formula & functional & remark & rate per path of descending the step by a hop (25 °C) [s⁻¹] & rate per path of descending the step by a hop (100 °C) [s⁻¹] & rate per path of descending the step by a hop (250 °C) [s⁻¹] & rate per path of descending the step by a hop (400 °C) [s⁻¹] \\
\hline
single Cu adatom at a B-type step on Cu(111) with 50% Mg in the edge row, at every other site & transition-state theory on RPBE with r²SCAN+rVV10's prefactor & the same calculation in r2SCAN+rVV10 missed its lab check on barriers; the adatom is metastable, as it's lower once it enters or rearranges the surface; the added element's arrangement is assumed & 43000 & 1.9e+06 & 1.5e+08 & 1.6e+09 \\
single Ru adatom at a B step of stepped Ru(0001) (triangular microfacet, every third step-edge site being Sn) & transition-state theory on PBEsol & the same calculation in r2SCAN+rVV10 missed its lab check on barriers; functionals disagree on its spin; the added element's arrangement is assumed & 0.0046 & 4.3 & 10000 & 790000 \\